Calculated properties

Q: What does DFT (r2SCAN) give for NbTcAl in P4/nmm?
A: The electrical resistivity due to phonon scattering at 300 K in the direction of highest conductivity, calculated with r²SCAN is 11.40 uOhm cm, the ρ_max/ρ_min over crystal directions in r2SCAN is 12.02, the ρph(77 K) from Ziman's formula with r2SCAN is 1.90 uOhm cm, the r2SCAN phonon-limited TCR at 300 K is 0.382 % per K, the r2SCAN Drude scattering time τ at 300 K is 22.9 fs and the r2SCAN plasma frequency is 3.60 eV.

Task: estimate the DFT (r2SCAN) result for Ni5GaS in P4/mmm.
Answer: electrical resistivity due to phonon scattering at 300 K in the direction of highest conductivity, calculated with r²SCAN 31.89 uOhm cm

Task: estimate the DFT (r2SCAN) result for Y5CdTe4 in I4/m.
Answer: electrical resistivity due to phonon scattering at 300 K in the direction of highest conductivity, calculated with r²SCAN 53.90 uOhm cm, ρ_max/ρ_min over crystal directions in r2SCAN 1.08, ρph(77 K) from Ziman's formula with r2SCAN 10.68 uOhm cm, r2SCAN phonon-limited TCR at 300 K 0.350 % per K, r2SCAN Drude scattering time τ at 300 K 14.6 fs and r2SCAN plasma frequency 2.43 eV

Q: What does DFT (r2SCAN) give for FeNiAl5 in Cmcm?
A: The electrical resistivity due to phonon scattering at 300 K in the direction of highest conductivity, calculated with r²SCAN is 22.94 uOhm cm, the ρ_max/ρ_min over crystal directions in r2SCAN is 2.66, the ρph(77 K) from Ziman's formula with r2SCAN is 2.75 uOhm cm, the r2SCAN phonon-limited TCR at 300 K is 0.403 % per K, the r2SCAN Drude scattering time τ at 300 K is 31.4 fs and the r2SCAN plasma frequency is 2.26 eV.

Task: estimate the DFT (r2SCAN) result for DyZrSn in P4/nmm.
Answer: electrical resistivity due to phonon scattering at 300 K in the direction of highest conductivity, calculated with r²SCAN 41.94 uOhm cm

Q: What does DFT (r2SCAN) give for B2 ScRh in Pm-3m?
A: The electrical resistivity due to phonon scattering at 300 K in the direction of highest conductivity, calculated with r²SCAN is 3.64 uOhm cm.

Q: What does DFT (r2SCAN) give for tetragonal MoB?
A: The electrical resistivity due to phonon scattering at 300 K in the direction of highest conductivity, calculated with r²SCAN is 12.17 uOhm cm, the ρ_max/ρ_min over crystal directions in r2SCAN is 1.36, the ρph(77 K) from Ziman's formula with r2SCAN is 1.05 uOhm cm, the r2SCAN phonon-limited TCR at 300 K is 0.431 % per K, the r2SCAN Drude scattering time τ at 300 K is 11.8 fs and the r2SCAN plasma frequency is 5.57 eV.

Task: estimate the DFT (r2SCAN) result for Nd3Co2B2N3 in I4/mmm.
Answer: electrical resistivity due to phonon scattering at 300 K in the direction of highest conductivity, calculated with r²SCAN 37.92 uOhm cm

Q: What does DFT (r2SCAN) give for Tm2Zn17 in R-3m?
A: The electrical resistivity due to phonon scattering at 300 K in the direction of highest conductivity, calculated with r²SCAN is 15.78 uOhm cm.

Task: estimate the DFT (r2SCAN) result for TaMoN in P4/nmm.
Answer: electrical resistivity due to phonon scattering at 300 K in the direction of highest conductivity, calculated with r²SCAN 8.80 uOhm cm

Q: What does DFT (r2SCAN) give for Th2CuC2 in I4/mmm?
A: The electrical resistivity due to phonon scattering at 300 K in the direction of highest conductivity, calculated with r²SCAN is 30.20 uOhm cm.

Q: What does DFT (r2SCAN) give for YZr2N3 in P-3m1?
A: The electrical resistivity due to phonon scattering at 300 K in the direction of highest conductivity, calculated with r²SCAN is 18.15 uOhm cm, the ρ_max/ρ_min over crystal directions in r2SCAN is 1.18, the phonon-limited electrical resistivity at 77 K from the Ziman formula is 1.54 uOhm cm, the r2SCAN phonon-limited TCR at 300 K is 0.440 % per K, the r2SCAN Drude scattering time τ at 300 K is 6.7 fs and the r2SCAN plasma frequency is 6.17 eV.

Q: What does DFT (r2SCAN) give for FeAl3Si2 in Pbcn?
A: The electrical resistivity due to phonon scattering at 300 K in the direction of highest conductivity, calculated with r²SCAN is 42.83 uOhm cm.

Task: estimate the DFT (r2SCAN) result for LiSc3S4 in Cmmm.
Answer: electrical resistivity due to phonon scattering at 300 K in the direction of highest conductivity, calculated with r²SCAN 27.63 uOhm cm, ρ_max/ρ_min over crystal directions in r2SCAN 1.25, ρph(77 K) from Ziman's formula with r2SCAN 3.83 uOhm cm, r2SCAN phonon-limited TCR at 300 K 0.377 % per K, r2SCAN Drude scattering time τ at 300 K 8.4 fs and r2SCAN plasma frequency 4.36 eV

Task: estimate the DFT (r2SCAN) result for La5AsS4 in I4/mmm.
Answer: electrical resistivity due to phonon scattering at 300 K in the direction of highest conductivity, calculated with r²SCAN 20.78 uOhm cm, ρ_max/ρ_min over crystal directions in r2SCAN 1.15, ρph(77 K) from Ziman's formula with r2SCAN 3.80 uOhm cm, r2SCAN phonon-limited TCR at 300 K 0.356 % per K, r2SCAN Drude scattering time τ at 300 K 10.1 fs and r2SCAN plasma frequency 4.71 eV

Task: estimate the DFT (r2SCAN) result for ZrNbSi in Pnma.
Answer: electrical resistivity due to phonon scattering at 300 K in the direction of highest conductivity, calculated with r²SCAN 24.61 uOhm cm

Q: What does DFT (r2SCAN) give for Ti3B3N in Cmcm?
A: The electrical resistivity due to phonon scattering at 300 K in the direction of highest conductivity, calculated with r²SCAN is 31.83 uOhm cm.

Q: What does DFT (r2SCAN) give for Ni3RhSi4 in Pm?
A: The electrical resistivity due to phonon scattering at 300 K in the direction of highest conductivity, calculated with r²SCAN is 20.21 uOhm cm.

Q: What does DFT (r2SCAN) give for Th3Cd2C in Cmmm?
A: The electrical resistivity due to phonon scattering at 300 K in the direction of highest conductivity, calculated with r²SCAN is 39.02 uOhm cm.

Task: estimate the DFT (r2SCAN) result for NiPdTe in Pnma.
Answer: electrical resistivity due to phonon scattering at 300 K in the direction of highest conductivity, calculated with r²SCAN 19.27 uOhm cm

Q: What does DFT (r2SCAN) give for Pd5B2 in C2/c?
A: The electrical resistivity due to phonon scattering at 300 K in the direction of highest conductivity, calculated with r²SCAN is 17.47 uOhm cm, the ρ_max/ρ_min over crystal directions in r2SCAN is 1.32, the ρph(77 K) from Ziman's formula with r2SCAN is 3.06 uOhm cm, the r2SCAN phonon-limited TCR at 300 K is 0.378 % per K, the r2SCAN Drude scattering time τ at 300 K is 14.0 fs and the r2SCAN plasma frequency is 4.26 eV.

Task: estimate the DFT (r2SCAN) result for NdSb in Fm-3m.
Answer: electrical resistivity due to phonon scattering at 300 K in the direction of highest conductivity, calculated with r²SCAN 27.40 uOhm cm

Task: estimate the DFT (r2SCAN) result for Y2Co2NiB6 in Cmmm.
Answer: electrical resistivity due to phonon scattering at 300 K in the direction of highest conductivity, calculated with r²SCAN 19.05 uOhm cm

Q: What does DFT (r2SCAN) give for TlCu4Se3 in P4/mmm?
A: The electrical resistivity due to phonon scattering at 300 K in the direction of highest conductivity, calculated with r²SCAN is 49.44 uOhm cm.